Simulation summary

* monoclinic Hf4ZrS5Se5 (Cm, monoclinic), Bi substituting for Se (site 5 of 5), 1 out of 10: r²SCAN+D3(BJ)-ATM+SOC (remark: doubtful: it includes the strain energy of another functional's geometry) substitution energy 2.79 eV
* monoclinic CsLiTeBr2Cl4 (C2, monoclinic): PBEsol volume 33.6 Å³ per atom
* rhombohedral CdSn3Se4 (R-3m, rhombohedral), neutral Cd-on-Sn antisite defect (site 2 of 2), 32-atom supercell, elemental reference states: PBEsol formation energy 0.08 eV
* Mg3Pd3Ga2 (Cmcm), (001) surface, 19.6 Å film: HSE03 density of states within about 0.2 eV of the Fermi level 0.295 states/eV per atom
* orthorhombic Nb8Pd (Fmmm, orthorhombic): PET-OMAD-S (machine-learned potential) shear modulus (Hill average) 43.34 GPa, Young's modulus (Hill average) 119.4 GPa, Poisson's ratio (Hill average) 0.377, longitudinal speed of sound in a polycrystal 4.914 km/s, transverse speed of sound in a polycrystal 2.182 km/s, elastic Debye temperature 283.9 K
* NiPo (P63/mmc): PET-MAD-S 1.6 (machine-learned potential) elastic constant C44 35.90 GPa, Poisson's ratio (Hill average) 0.343, longitudinal speed of sound in a polycrystal 3.498 km/s, transverse speed of sound in a polycrystal 1.712 km/s, elastic Debye temperature 210.2 K
* chalcopyrite zinc silicon phosphide (I-42d, tetragonal), Ir substituting for Si, 1 out of 10: r²SCAN+D3(BJ)-ATM net spin moment of the cell 1 μB, largest spin moment on one atom 0.282 μB
* orthorhombic Mg3PdCu (Cmcm, orthorhombic), neutral Mg-on-Cu antisite defect, 30-atom supercell, elemental reference states: SevenNet-l3i5 (machine-learned potential) formation energy 0.38 eV
* RbK2Nb3O9 (P3m1): LDA (remark: doubtful: it includes the strain energy of another functional's geometry) formation energy -2.91 eV per atom
* Y4CNSe2 (P2/m): HSE06 density of states within about 0.4 eV of the Fermi level 0.221 states/eV per atom
* PtNi2 (I41/amd), (001) surface, 22.0 Å film: PBEsol mean distance to the nearest neighbour 2.519 Å, distance between the film's outermost nuclei 20.03 Å, shortest distance between two atoms 2.457 Å
* monoclinic Mg2Au (C2/m, monoclinic): MVS density of states within about 0.4 eV of the Fermi level 0.246 states/eV per atom
* (100)-oriented tetragonal Ti2Ir surface (I4/mmm, tetragonal), d_slab = 6.1 Å: LDA calculated band gap 0.00 eV
* cubic CaYAgIn (F-43m, cubic), neutral Ag vacancy, 32-atom supercell: r2SCAN mean outward shift of the defect site's first shell of neighbours -0.003 Å, largest shift of a host atom 0.035 Å
* orthorhombic MgSc6Cu5 (Cmmm, orthorhombic), neutral Sc-on-Cu antisite defect (site 3 of 3), 36-atom supercell: HSE12 density of states within about 0.4 eV of the Fermi level 0.524 states/eV per atom
* WMoRu3Co3 (P-6m2): r2SCAN density of states within about 0.4 eV of the Fermi level 0.822 states/eV per atom